Computed values

Crystal	System	Method	Remark	Interatomic F-Al distance in the activated complex (bond made by the reaction) [angstrom]	Interatomic C-O distance in the activated complex (bond made by the reaction) [angstrom]	Interatomic C-F distance in the activated complex (bond cleaved by the reaction) [angstrom]	Lower limit of the imaginary vibrational frequency at the transition state [cm⁻¹]
bare a-Al2O3	ligand transfer O* + COF2 → O-COF* + F*, which hands F to a top Al atom (originally bonded to 3 O), 1.11 nm² supercell	r2SCAN+rVV10	one patch of a glass that a learned potential made; the saddle covers only a later part of the step	2.12	1.38	1.55	151